DFT results

elementary step cyclo[CCHCHCHCH]* → cyclo[CCCHCHCH]* + H* on the Al/Cu-terminated θ-CuAl2(101) surface by optB88-vdW//rev-vdW-DF2 (remark: the same calculation in rev-vdW-DF2 missed its lab check) -> activation barrier from the adsorbed reactant 1.40 eV
the reaction Co(EtCp)2* → Co(EtCp)* + (EtCp)* on Si-terminated CoSi2(111) precovered with 6.1 Co per nm², 1.49 nm² cell by optB88-vdW//rev-vdW-DF2 (remark: the same calculation in rev-vdW-DF2 missed its lab check on clean surfaces' barriers; the path may rise further; only an estimate, as no saddle converged) -> activation barrier from the adsorbed reactant 1.33 eV, energy of the transition state relative to the gas-phase reactant -0.76 eV